Computed values

Q: What does HISS give for a regular Si-Si bond site with oxygen added near the interface between SiO<sub>2</sub> and a (001)-oriented Si substrate (model 3) (1.6 Å into the Si from interface 1) (remark: one site in one model; one charge is only metastable; the same calculation in HSE06 missed its lab check)?
A: The transition level above valence band of Si (+1/0) is -1.03 eV.